PBEsol gives monoclinic ordered Ga0.6In0.2Al0.2N (space group Cm, monoclinic) an average volume per atom of 9.9 Å³/atom. LDA predicts that cubic potassium antimonide has a CBM effective mass of 0.13 m₀. PBEsol gives Li2GaBO4 (space group C2/m) a CBM effective mass of 0.52 m₀. r²SCAN predicts that orthorhombic ClHOTi (space group Pmm2, orthorhombic) (+1.6% (001) biaxial strain) has a net spin moment of 0.49 μ_B/atom.